r2SCAN+rVV10 run on wurtzite-structure Al0.67Sc0.33N with 8.33% of its cation sites occupied by Ga, (0001) film, in-plane biaxial strain +3%, a single quasi-random Al28Sc16Ga4N48 configuration finished: mean Bader charge on Al atoms = 2.49 e, mean Bader charge on Sc atoms = 1.90 e, mean Bader charge on Ga atoms = 1.63 e, mean Bader charge on N atoms = -2.22 e
LAK on r2SCAN geometries run on a-In-Ga-O (cation ratio In:Ga = 1:5), O atom (bonded to 1 In and 2 Ga; 3.47 Å from the defect) at interstitial H (charge -1; as a hydroxyl; nearest metals Ga at 2.4 Å, Ga at 2.4 Å, In at 2.5 Å, In at 2.6 Å and Ga at 3.0 Å) (remark: such values missed their lab check; a learned potential made the glass; metals trap two of the electrons, and in HSE06 such forms are almost never as stable as charge +1) finished: ¹⁷O quadrupolar coupling constant C_Q = 5.64 MHz
RPA+rSE@PBEsol//r2SCAN+rVV10 run on SiH3(NMe2) adsorbed on a free monolayer of MoS2, molecularly adsorbed at 0.72 per nm² (remark: not checked against measurements) finished: adsorption energy (negative if bound) = -0.48 eV
PBE0-D3(BJ) run on gaseous Zr(OMe)4(NCMe), NCMe: acetonitrile finished: closest Zr-O separation between the central atom and its ligands = 1.928 Å, longest center-to-ligand Zr-O distance = 1.948 Å, r(Zr-N) between the central atom and the ligand = 2.524 Å, IAO partial charge of the central Zr atom = 1.58 e, Bader charge of the central Zr atom = 2.67 e
DFT (r2SCAN) run on GaN, Ga-site Cd next to Ga-site Si, total magnetic moment 1 μB for q = +1 and 0 μB for q = 0 (remark: one charge would lose its carrier to a band; depends on the cell's size; such values missed their lab check) finished: lattice relaxation energy in charge state +1, starting from the relaxed structure of charge state 0 = 0.18 eV, Huang–Rhys factor S for relaxation in charge state +1 from the geometry of charge state 0 = 2.8, effective phonon energy ħΩ in charge state +1, along the +1/0 configuration coordinate = 29 meV, lattice relaxation energy in charge state 0, starting from the relaxed structure of charge state +1 = 0.20 eV, Huang–Rhys factor S for relaxation in charge state 0 from the geometry of charge state +1 = 3.1, effective phonon energy ħΩ in charge state 0, along the +1/0 configuration coordinate = 39 meV
DFT (r2SCAN) run on O at an interstitial site of the asymmetric 31° (-5 -3 4)/(-3 2 1) grain boundary in θ-CuAl2, rank 2 among 88 sites, lowest MLIP energy first, solute density 0.91 nm⁻² finished: nearest-neighbor O-Al distance (shortest) = 1.86 Å, Voronoi cell volume of the O solute = 10.6 Å^3
HSE06 on r2SCAN geometries run on amorphous InGaZnO_x (In/Ga/Zn molar ratio 2/1/2), In atom (bonded to 5 O and 1 H; to 6 O without the defect; 2.05 Å from the defect) at an O vacancy holding two H (charge 0; as two H on metals; the missing O was bonded to 2 In and 2 Zn; nearest metals In at 2.2 Å, In at 2.2 Å, Zn at 2.6 Å, Zn at 3.1 Å and In at 3.7 Å) (remark: such values missed their lab check, which had only other elements; a learned potential made the glass) finished: C_Q(¹¹⁵In) = 155 MHz
DFT (LDA) run on B and Lu co-doped wurtzite AlN (8.33% and 8.33% of cation sites, respectively), zero external stress, random alloy modelled by one Al40B4Lu4N48 SQS finished: √(C_33^D/ρ) = 9.28 km/s
r2SCAN+rVV10 run on C6H5NH2 adsorbed on bare Ti(0001), molecularly adsorbed at 0.84 per nm² (remark: the slab's magnetism is unchecked; the slab's magnetism is probably much exaggerated; some Bader basins are ill defined) finished: Q_Bader(adsorbate), net = -3.08 e
DFT (r2SCAN) run on amorphous InGaZnO_x (In/Ga/Zn molar ratio 1/1/2), O atom (bonded to 2 In and 2 Zn at 1.93 to 2.17 Å), defect-free quenched configuration #6 (remark: such values missed their lab check; a learned potential made the glass) finished: ¹⁷O quadrupolar coupling constant C_Q = -1.08 MHz, asymmetry parameter of the nuclear quadrupole interaction = 0.37
PW6B95-D3(BJ)//ωB97X-D3(BJ) run on the gas-phase ligand exchange Rh(acac)(cod) + Al(CH3)3 → Rh(CH3)(cod) + Al(acac)(CH3)2, acac: acetylacetonate, cod: 1,5-cyclooctadiene (remark: not checked against measurements) finished: enthalpy of reaction at 298 K = -59.4 kJ/mol
CCSD(T)//ωB97X-D3(BJ) run on the gas-phase dissociative electron attachment e⁻ + InMe3(CO) → InMe2(CO) + CH3⁻ (remark: not checked against measurements) finished: thermochemical threshold E_th(0 K) = 2.73 eV
PBE0-D3(BJ) run on gaseous TaHF4 finished: r(Ta-H) between the central atom and the ligand = 1.739 Å, closest Ta-F separation between the central atom and its ligands = 1.841 Å, longest center-to-ligand Ta-F distance = 1.866 Å, IAO partial charge of the central Ta atom = 2.01 e, Bader charge of the central Ta atom = 3.01 e
DD-r2SCAN run on 4H-SiC [P63mc, No. 186], Si-site Ni, at a hexagonal (h) Si lattice site, total spin moment 3 μB in the -1 charge state and 2 μB in the -2 charge state (remark: such barriers missed their lab check, and real ones can be far lower) finished: ΔE_b for electron capture, q = -1 (classical, from potential energy curves along the configuration coordinate) = 0.49 eV, electron capture barrier from Marcus theory (initial charge state -1) = 0.49 eV
DFT (PBEsol) run on Al:HfO2 (polar Pca2_1, 12.5% cation substitution, dopants clustered on adjacent sites, compensating vacancies on 3.12% of O sites), uniform switching with interconversion of polar and spacer layers, Hf28Al4O62 supercell, no external stress (remark: the same calculation in r2SCAN+rVV10 missed its lab check; real films switch at far lower fields) finished: forward-switching intrinsic E_c, from the steepest gradient of the energy–polarization path = 13.3 MV/cm, intrinsic coercive field from the maximum slope of the switching path, backward = 13.7 MV/cm
RPBE on r2SCAN+rVV10 geometries run on one Ti atom on a free-standing 1H-MoSe2 sheet with an isolated Mo vacancy (remark: the same calculation in r2SCAN+rVV10 missed its lab check) finished: E_b at the lowest-energy site, relative to the free atom (positive = bound) = 10.66 eV, relative energy of the deepest site (zero: adatom on pristine sheet) = -9.07 eV